DFT results

Calculations on Ba substituting for K in K3B2Nb3O12 (space group P31m) (1 in 6) with r²SCAN yield a mean distance from the doped site to its 17 nearest neighbours of 3.046 Å and a change in volume per atom of -0.145 %.

With HSE06+D3(BJ)-ATM, we obtain for a Ga dopant on an In site in a sheet of BiInSe3 (at an equibiaxial in-plane strain of -0.8%, 1 of every 7 replaced) a calculated widest gap near the Fermi level of 1.739 eV and a calculated gap between filled and empty levels of 1.739 eV.